DFT results

Ti$_4$InGeC$_2$ (P-6m2, No. 187) / SevenNet-0 (machine-learned potential) / formation energy per atom: -0.81 eV atom⁻¹